[GGA-PBEsol] orthorhombic W7Ag (010) surface (Cmmm, no. 65), 6.6 Å thick layer: WF = 4.89 eV
[BEEF-vdW] monoclinic In6GaSn2 (100) surface (C2/m, no. 12), 18.6 Å thick layer (remark: doubtful): DOS near E_F (about ±0.2 eV) = 0.474 states/eV per atom
[r²SCAN] orthorhombic Ag2AuSn (Cmcm, no. 63): Ag–neighbour distance averaged over the 8 closest atoms = 2.943 Å
[r²SCAN] cubic VCo3 (Pm-3m, no. 221), aluminum at the vanadium position, 1/8 substitution: unit-cell parameter a = 3.478 Å, ⟨d_NN⟩ (dopant site, 12-fold coordination) = 2.480 Å, lattice volume change on a per-atom basis = 0.166 %
[r²SCAN] monoclinic CdZn2O3 (Pm, no. 6), nitrogen at the oxygen position (site 4 of 6), 16.7% N doping: computed electronic gap between occupied and empty levels = 0.000 eV
[TM] orthorhombic La2Pt4InSi3 (C222, no. 21): DOS near E_F (about ±0.4 eV) = 0.531 states/eV per atom
[HSEsol] cubic IrSn2 (311) surface (Fm-3m, no. 225), 3.8 Å thick layer (remark: doubtful: it includes the strain energy of another functional's geometry): surface energy per unit area = 1.33 J m-2
[r²SCAN] CaMgIn (P31m): unit-cell parameter a = 8.041 Å, cell length c = 4.407 Å
[r²SCAN+D3(BJ)+SOC] tetragonal MgPd5Zn2 (100) surface (I4/mmm, no. 139), 8.2 Å thick layer: DOS near E_F (about ±0.2 eV) = 0.238 states/eV per atom
[HSE] tetragonal Sr2CaMg3 (110) surface (P4/mmm, no. 123), 8.6 Å thick layer: DOS near E_F (about ±0.2 eV) = 0.782 states/eV per atom
[HSE] Rb2CuAuI6 (I4/mmm): computed band gap E_g = 1.46 eV
[r²SCAN] cubic MoRh7 (Fm-3m, no. 225), neutral antisite rhodium on the molybdenum sublattice, periodic cell with 32 atoms: DOS near E_F (about ±0.4 eV) = 1.172 states/eV per atom
[GGA-PBEsol] tetragonal CdAs2 (I4_122, no. 98), hafnium at the cadmium position, 1/8 substitution: energy of substitution = 0.62 eV
[OFR2] cubic SrW4O12 (Im-3m, no. 229), neutral oxygen self-interstitial, periodic cell with 34 atoms: DOS near E_F (about ±0.4 eV) = 0.370 states/eV per atom
[r²SCAN+D3(BJ)] monoclinic SrTi2O5 (C2, no. 5), neutral missing titanium atom (site 3 of 3), 48 atoms per supercell, pure elements as reference (remark: doubtful: it includes the strain energy of another functional's geometry): E_f = 14.85 eV
[SevenNet-l3i5 (machine-learned potential)] Ta2S, phosphorus at the sulfur position in a sheet, 1/8 substitution: energy of substitution = 0.47 eV
[r²SCAN] trigonal Cs2Sb2Al2O7 (P-3m1, no. 164), potassium at the cesium position, 1/6 substitution: unit-cell parameter a = 5.713 Å, cell length c = 8.896 Å, ⟨d_NN⟩ (dopant site, 19-fold coordination) = 3.526 Å, lattice volume change on a per-atom basis = -1.073 %
[PBEsol+DMFT] orthorhombic HfTa5Mn6 (010) surface (Cmmm, no. 65), 19.4 Å thick layer: highest long-lived on-site d-electron moment in the paramagnetic (PM) phase = 1.085 μB, maximum short-time (τ = 0) d-shell moment = 2.244 μB, m*/m_band = 1.710
[r²SCAN] Cs2LiAgBr2Cl2 (Pmm2): R(589 nm) = 8.010 %, refractive index at 589 nm = 1.790, extinction coefficient k at 589 nm = 0.000, refractive index at 193 nm = 2.251, extinction coefficient k at 193 nm = 0.274
[GGA-PBEsol] monoclinic Mg3YScCo2 (C2/m, no. 12): E_f = -0.14 eV per atom
[HSE] Ti2Ni-type Hf2Pt, scandium at the hafnium position (14-fold site), 1/16 substitution: computed largest energy gap near the Fermi level = 0.232 eV, computed electronic gap between occupied and empty levels = 0.000 eV
[r²SCAN] trigonal PtAgBi2 (P-3m1, no. 164), silicon at the bismuth position, 1/18 substitution: DOS near E_F (about ±0.4 eV) = 0.347 states/eV per atom
[vdW-DF-cx] orthorhombic CuCoNiO4 (Imma, no. 74), nitrogen at the oxygen position (next to 1 Co, 1 Cu and 2 Ni), 1/16 substitution (remark: doubtful: it includes the strain energy of another functional's geometry): energy of substitution = 2.24 eV
[HSE] cubic SrAgBi (110) surface (F-43m, no. 216), 7.5 Å thick layer: computed minimum direct band gap = 0.779 eV
[AM05] orthorhombic Pd3InSn2 (100) surface (Cmcm, no. 63), 12.2 Å thick layer: DOS near E_F (about ±0.2 eV) = 0.497 states/eV per atom
[HSE] tetragonal Zn2GaPN4 (I-4, no. 82): computed band gap E_g = 3.92 eV
[HSE] monoclinic Ba5Sr2Ca5 (C2/m, no. 12), neutral missing strontium atom, periodic cell with 36 atoms: DOS near E_F (about ±0.4 eV) = 1.244 states/eV per atom
[r²SCAN] trigonal Mg3Y3IrAgCu (P3, no. 143), neutral carbon interstitial, periodic cell with 27 atoms: DOS near E_F (about ±0.4 eV) = 0.644 states/eV per atom
[GGA-PBEsol] tetragonal CuFeSb (100) surface (P4/nmm, no. 129), 9.6 Å thick layer: surface energy per unit area = 1.31 J m-2
[DFT-LDA] triclinic CsInBr3 (010) surface (P-1, no. 2), 22.5 Å thick layer (remark: doubtful: it includes the strain energy of another functional's geometry): surface energy per unit area = 0.13 J m-2
[GGA-PBEsol] tetragonal Sc5PSe4 (100) surface (I4/m, no. 87), 4.3 Å thick layer (remark: doubtful): DOS near E_F (about ±0.2 eV) = 0.711 states/eV per atom
[HSE] W3MoCr2 (P4/mmm): DOS near E_F (about ±0.2 eV) = 0.302 states/eV per atom